Simulation summary

ωB97X-D3(BJ) run on the gas-phase protolysis Cu(hfac)(vtms) + HI → Cu(vtms)I + Hhfac, Hhfac: hexafluoroacetylacetone (enol), hfac: hexafluoroacetylacetonate, vtms: vinyltrimethylsilane, SiC5H12 finished: Cu-I distance (new bond in the first product) = 2.39 Å, Cu-I Mayer bond order (new bond in the first product) = 1.03, Hirshfeld charge on the Cu in the first product = 0.32 e, H-O distance (new bond in the second product) = 0.99 Å, H-O Mayer bond order (new bond in the second product) = 0.88